Computed values

Task: estimate the r2SCAN meta-GGA result for orthorhombic Mo₅V (#65).
Answer: lowest q = 0 optical phonon frequency ν_opt (minus sign if imaginary) 173.0 cm⁻¹

Task: estimate the DFT (PBEsol) result for WRuIr2 (Ama2).
Answer: lowest q = 0 optical phonon frequency ν_opt (minus sign if imaginary) 110.1 cm⁻¹, electron-phonon coupling strength λ 0.255 and electron mean free path λ (300 K) 13.37 nm

Task: estimate the LAK result for monoclinic ordered Hf₀.₇₅Zr₀.₂₅Ge (#8) (remark: doubtful: it includes the strain energy of another functional's geometry).
Answer: E_f -0.61 eV/atom

Q: What does PET-OMat-S (machine-learned potential) give for tetragonal Ni₄BC (#123) (using the Ag₄BC cell parameters) (remark: without LO-TO splitting)?
A: The highest Γ-point phonon frequency is 190 cm⁻¹.